{"compound": "CuIn3Sb2Te2", "space_group": "P-4m2", "method": "HSE06", "remark": "doubtful: it includes the strain energy of another functional's geometry", "formation energy [eV per atom]": -0.3}
{"compound": "barium lead zirconium oxide BaPbZr₂O₆", "space_group": "Amm2", "method": "revTPSS", "formation energy [eV per atom]": -2.9}
{"compound": "AgAuCdO2", "space_group": "C2/c", "method": "WC", "remark": "doubtful: it includes the strain energy of another functional's geometry", "formation energy [eV per atom]": -0.4}
{"compound": "PtRu5Al6", "space_group": "Cmmm", "method": "MACE-MPA-0 (machine-learned potential)", "formation energy [eV per atom]": -0.8}
{"compound": "Ba2Pb4HfO8", "space_group": "I4/mmm", "method": "SevenNet-l3i5 (machine-learned potential)", "formation energy [eV per atom]": -1.9}
{"compound": "zirconium hafnium platinum selenide Zr₂Hf₂PtSe₁₀", "space_group": "P3m1", "method": "r²SCAN+rVV10", "formation energy [eV per atom]": -1.3}
{"compound": "ordered In₀.₆Al₀.₄N", "space_group": "C2/m", "method": "PET-OMAD-S (machine-learned potential)", "formation energy [eV per atom]": -0.3}
{"compound": "Ti-Mg compound Ti₄Mg₃", "space_group": "I4/mmm", "method": "PBEsol", "formation energy [eV per atom]": 0.0}
{"compound": "Cd2Zn2Hg2S3Se3", "space_group": "P1", "system": "P1 order with 56% unlike pairs", "method": "MACE-MPA-0 (machine-learned potential)", "formation energy [eV per atom]": -0.5}
{"compound": "MoTlF6", "space_group": "Fm-3m", "method": "r2SCAN", "formation energy [eV per atom]": -2.5}
{"compound": "ordered Mg₀.₅Cd₀.₅Se", "space_group": "I-42d", "method": "LDA", "remark": "doubtful: it includes the strain energy of another functional's geometry", "formation energy [eV per atom]": -0.9}
{"compound": "V-Au compound VAu", "space_group": "P4/mmm", "method": "PBEsol", "remark": "not the ground state; doubtful", "formation energy [eV per atom]": 0.0}
{"compound": "chromium nickel sulfide Cr₅NiS₈", "space_group": "P2/m", "method": "PBEsol", "formation energy [eV per atom]": -0.7}
{"compound": "Ca₂Cu₂CoO₂S₂", "space_group": "I4/mmm", "method": "PBEsol", "formation energy [eV per atom]": -1.4}
{"compound": "Sc-In compound Sc₅In₃", "space_group": "Cmmm", "method": "r2SCAN", "remark": "doubtful: it relaxed to a cell whose proportions differ from the given one's by over 8%", "formation energy [eV per atom]": -0.4}
{"compound": "Tl₃ClBr₂", "space_group": "P-3m1", "method": "SevenNet-l3i5 (machine-learned potential)", "formation energy [eV per atom]": -1.0}
{"compound": "strontium copper nitride Sr₈CuN₄", "space_group": "R-3m", "method": "PET-OMAD-S (machine-learned potential)", "formation energy [eV per atom]": -0.5}
{"compound": "Ti-Ru-Ni-Al compound Ti₄Ru₂NiAl₉", "space_group": "P4mm", "method": "r2SCAN", "formation energy [eV per atom]": -0.5}
{"compound": "Ni₇Ge₃Si", "space_group": "P-6m2", "method": "SevenNet-l3i5 (machine-learned potential)", "formation energy [eV per atom]": -0.4}
{"compound": "AgHF₂ (silver bifluoride)", "space_group": "P6₃/mmc", "method": "PBEsol", "formation energy [eV per atom]": -1.3}
{"compound": "francium lithium mercury sulfide FrLiHgS₂", "space_group": "I-4m2", "method": "PBEsol", "formation energy [eV per atom]": -0.9}
{"compound": "hafnium niobium tin sulfide Hf₂NbSnS₈", "space_group": "P2/m", "method": "MACE-MPA-0 (machine-learned potential)", "remark": "doubtful: it includes the strain energy of another functional's geometry", "formation energy [eV per atom]": -1.1}
{"compound": "Co-Ni-Ta-V compound Co₆NiTa₂V₂", "space_group": "P3m1", "method": "vdW-DF-C09", "remark": "doubtful: it includes the strain energy of another functional's geometry", "formation energy [eV per atom]": -0.1}
{"compound": "Sc2CuInO5", "space_group": "P3m1", "method": "r²SCAN+rVV10", "formation energy [eV per atom]": -2.5}